{"formula": "CuZn(OH)3Cl", "sg": "P21/m", "xc": "r2SCAN+U+rVV10", "field gradient Vzz (Cu) [×10²¹ V/m²]": -13.6, "field gradient's asymmetry (Cu)": 0.09, "quadrupole coupling size (Cu) [MHz]": 72.4, "highest NQR line (Cu) [MHz]": 36.3, "field gradient Vzz (Zn) [×10²¹ V/m²]": 5.24, "field gradient's asymmetry (Zn)": 0.41}